Computed values

Calculations on InScMnBr6 (P312) with r2SCAN+U+rVV10 yield an electron effective mass in the ab plane of 5.0 m_0 and a c-axis electron effective mass of 3.8 m_0.
Calculations on La3Mg3AuIn2 (P-62m) with r²SCAN yield an E_form of -0.58 eV per atom.